{"formula": "orthorhombic Cs2HfS3", "sg": "Cmcm", "xc": "r²SCAN+rVV10", "density [g/cm³]": 4.57, "energy above competing phases [meV/atom]": -85, "cohesive energy [eV/atom]": 4.70}
{"formula": "triclinic Ca3Si3O8(OH)2", "sg": "P-1", "xc": "r2SCAN", "shear modulus [GPa]": 47, "Young's modulus [GPa]": 117}
{"formula": "Cs2TiCl6", "sg": "Fm-3m", "xc": "r²SCAN+rVV10", "energy of formation [eV/atom]": -2.2, "lab value": "formation enthalpy -1797 kJ/mol"}
{"formula": "hexagonal NbVB4", "sg": "P6/mmm", "xc": "r2SCAN", "bulk modulus [GPa]": 295}
{"formula": "monoclinic NaCuNiSnO4", "sg": "P2/m", "xc": "r2SCAN", "net moment [μB/atom]": 0.0}
{"formula": "monoclinic Sr3Zn2Bi4", "sg": "C2/m", "xc": "r2SCAN", "bulk modulus [GPa]": 34}
{"formula": "orthorhombic Hf2ZrN4", "sg": "Pnma", "xc": "r2SCAN", "shear modulus [GPa]": 106, "Young's modulus [GPa]": 274}
{"formula": "rhombohedral Cs2Hf(BO3)2", "sg": "R-3m", "xc": "HSE06", "calculated band gap [eV]": 5.6}
{"formula": "orthorhombic Hf2B3", "sg": "Cmcm", "xc": "r2SCAN", "shear modulus [GPa]": 214, "Young's modulus [GPa]": 490}
{"formula": "Ba4ZrO6", "sg": "R-3c", "xc": "derived from AMSET without the carriers' screening of phonons (r²SCAN's bands fitted to HSE06's, with spin-orbit coupling), and from the phonons' Boltzmann equation (r²SCAN)", "peak figure of merit with holes at 900 K for the lattice scaled from 300 K": 0.087}
{"formula": "Sc3Te2Se2", "sg": "C2/m", "xc": "the Boltzmann equation for a metal (r²SCAN, scaled by Ziman's formula, with PBEsol's spin-orbit correction)", "phonon-limited resistivity at 77 K by Ziman's formula in r2SCAN, with any correction for spin-orbit coupling [μΩ cm]": 5.94}
{"formula": "Bi2MnScO6", "sg": "C2/c", "case": "(110) surface", "xc": "r2SCAN", "remark": "may be polar", "surface energy [J/m2]": 1.0}
{"formula": "ZnInGeAs3", "sg": "Cm", "xc": "r2SCAN", "shear modulus [GPa]": 36, "Young's modulus [GPa]": 92}
{"formula": "tetragonal CuNiMnO4", "sg": "P4322", "xc": "r²SCAN+U", "remark": "without LO-TO splitting", "top optical phonon [cm-1]": 681}
{"formula": "Mg3CdS4", "sg": "Pmn21", "xc": "r2SCAN", "volume [Å³/atom]": 23}
{"formula": "rhombohedral Er2TeSe", "sg": "R-3m", "xc": "r²SCAN+rVV10", "energy of formation [eV/atom]": -1.7}
{"formula": "orthorhombic Sc2GeSe", "sg": "Cmcm", "xc": "r²SCAN, from the Fermi surface", "mean plasma frequency [eV]": 2.81}
{"formula": "OsAsP", "sg": "P2/m", "xc": "HSE06", "calculated least direct gap [eV]": 1.61, "calculated band gap with spin-orbit coupling [eV]": 1.23}
{"formula": "orthorhombic Zn2GeO4", "sg": "Imma", "xc": "r²SCAN+U", "shear modulus [GPa]": 75, "Young's modulus [GPa]": 198}
{"formula": "tetragonal Nd4SbTe3", "sg": "I4/mmm", "xc": "anisotropic Eliashberg theory in r²SCAN", "superconducting temperature by anisotropic Eliashberg theory in r2SCAN [K]": 0.4}
{"formula": "rhombohedral MgNiGe2O6", "sg": "R3", "xc": "HSE06", "calculated band gap [eV]": 5.2}
{"formula": "monoclinic Mg2Ge2SbP3", "sg": "C2", "xc": "Boltzmann equation in r²SCAN", "share of the lattice thermal conductivity that is tunnelling between modes at 300 K by the Boltzmann equation in r2SCAN [%]": 0.71, "ratio of the best direction's lattice thermal conductivity to the worst's at 300 K by the Boltzmann equation in r2SCAN": 1.20, "lattice thermal conductivity in its worst direction at 300 K by the Boltzmann equation in r2SCAN [W/(m K)]": 10.55, "mean width of the phonons, as a share of their frequency, at 300 K by the Boltzmann equation in r2SCAN [%]": 0.87, "mean lattice thermal conductivity at 300 K by the Boltzmann equation in r2SCAN [W/(m K)]": 11.60, "mean lattice thermal conductivity in r2SCAN at 300 K in grains of 20 nm [W/(m K)]": 2.59}
{"formula": "Mg2Mn3O8", "sg": "R-3m", "xc": "r²SCAN+U", "density [g/cm³]": 4.29, "energy above competing phases [meV/atom]": -8}
{"formula": "trigonal FeAl2Se4", "sg": "P-3m1", "xc": "Boltzmann equation in r²SCAN+rVV10", "remark": "without scattering by spins", "ratio of the lattice thermal conductivity in r2SCAN with dispersion forces at 300 K in the best direction to that in the worst": 6.57, "lattice thermal conductivity in its worst direction at 300 K by the Boltzmann equation in r2SCAN [W/(m K)]": 0.97, "mean lattice thermal conductivity at 300 K by the Boltzmann equation in r2SCAN [W/(m K)]": 4.56}